{"compound": "rhombohedral thallium cadmium oxide Tl2CdO2", "space_group": "R-3m, #166", "method": "DFT-r2SCAN", "theoretical band-gap energy [eV]": 0.8}
{"compound": "trigonal tin hydride Sn7H", "space_group": "P-3m1, #164", "method": "r2SCAN+rVV10", "mean atomic volume [Å^3/atom]": 32}
{"compound": "NaBr", "space_group": "F-43m", "method": "r2SCAN+rVV10", "net magnetic moment μ [μB per atom]": 0.0}
{"compound": "monoclinic Li2Cs3GeAs3", "space_group": "C2/m, #12", "method": "DFT-HSE06", "theoretical minimum direct band gap [eV]": 1.50, "theoretical SOC-corrected band gap [eV]": 1.41}
{"compound": "tetragonal Ba3RbTe3Br", "space_group": "P4/mmm, #123", "method": "r2SCAN+rVV10", "bulk modulus [GPa]": 28}
{"compound": "Rb2NaBi", "space_group": "P63/mmc", "method": "r2SCAN+rVV10", "mean atomic volume [Å^3/atom]": 43}
{"compound": "(1 1 0)-oriented orthorhombic intermetallic Hf2Ru5Ga2 surface", "space_group": "Cmcm, #63", "method": "DFT-r2SCAN", "E_surf [J m⁻²]": 2.4}
{"compound": "Sr2CeIrO6", "space_group": "P21/c", "method": "r2SCAN+U", "volumetric mass density [g/cm³]": 7.10, "E_hull (compound itself excluded from the hull) [meV per atom]": 19, "total DOS at the Fermi energy [per eV per atom]": 0.13}
{"compound": "trigonal ordered Ge0.05Si0.95C", "space_group": "P3m1, #156", "method": "r2SCAN+rVV10", "net magnetic moment μ [μB per atom]": 0.0}
{"compound": "hexagonal neodymium beryllium aluminum sulfide Nd3BeAlS7", "space_group": "P6_3mc, #186", "method": "DFT-r2SCAN", "E_form [eV per atom]": -2.0}
{"compound": "layered trirutile MoNbLiO6", "method": "r2SCAN+rVV10", "E_form [eV per atom]": -2.5}
{"compound": "BaCu11", "space_group": "I41/amd", "method": "DFT-r2SCAN", "net magnetic moment μ [μB per atom]": 0.0}
{"compound": "rhombohedral intermetallic Co3Pd", "space_group": "R-3m, #166", "method": "DFT-r2SCAN", "mean atomic volume [Å^3/atom]": 12}
{"compound": "rhombohedral SnGeAs", "space_group": "R-3m, #166", "method": "r2SCAN+rVV10", "theoretical band-gap energy [eV]": 0.0}
{"compound": "BaTi30Mo6N39", "space_group": "Cm", "method": "DFT-r2SCAN", "net magnetic moment μ [μB per atom]": 0.0}
{"compound": "TiRu3O8", "space_group": "Immm", "method": "DFT-r2SCAN", "mean atomic volume [Å^3/atom]": 11}
{"compound": "orthorhombic nickel manganese fluoride NiMnF8", "space_group": "P2_12_12, #18", "method": "r2SCAN+rVV10", "volumetric mass density [g/cm³]": 4.09, "cohesive energy Ec [eV per atom]": 3.64}
{"compound": "Ga8SbAs7", "space_group": "F-43m", "method": "DFT-HSE06", "theoretical band-gap energy [eV]": 0.9}
{"compound": "tetragonal Y8Ge5Sb", "space_group": "I-4, #82", "method": "r2SCAN+rVV10", "elongation of the Wulff polyhedron": 1.03, "flatness of the equilibrium crystal habit": 1, "surface area fraction of the dominant form on the equilibrium crystal shape [%]": 18, "Wulff-averaged surface energy [J m⁻²]": 1.35, "energy of formation for a particle 5 nanometres in size [eV per atom]": -0.794, "sphericity (Wulff construction)": 0.98}
{"compound": "tetragonal strontium tantalum molybdenum oxide Sr2TaMoO6", "space_group": "I4/m, #87", "method": "r2SCAN+U", "net magnetic moment μ [μB per atom]": 0.0}
{"compound": "cubic iridium aluminum silicide IrAlSi", "space_group": "F-43m, #216", "method": "DFT-r2SCAN", "net magnetic moment μ [μB per atom]": 0.0}
{"compound": "CsLaTh2O6", "space_group": "P63/mmc", "method": "DFT-HSE06", "theoretical minimum direct band gap [eV]": 4.48, "theoretical SOC-corrected band gap [eV]": 4.34, "volumetric mass density [g/cm³]": 7.91, "E_hull (compound itself excluded from the hull) [meV per atom]": 58}
{"compound": "CuZnBeGaS4", "space_group": "P2221", "system": "(101) surface", "method": "r2SCAN+rVV10", "E_surf [J m⁻²]": 0.7}
{"compound": "monoclinic intermetallic CaMg3In2", "space_group": "C2/m, #12", "method": "r2SCAN+rVV10", "theoretical band-gap energy [eV]": 0.0}